Simulation summary

With DD-PBE0 on HSE06 geometries, we obtain for Ca_Zr–Ta_Zr in monoclinic ZrO2 (charge 0, spin 1/2, about C1 symmetry, nucleus: Zr with 7 O at 2.04 to 2.27 Å, 2.13 Å from the atom with the most spin) (remark: this charge is never the stable one; the isotropic part is numerically unsure by about 3 MHz; the isotropic part lacks core polarization) an isotropic component of the ⁹¹Zr hyperfine tensor of 11.3 MHz.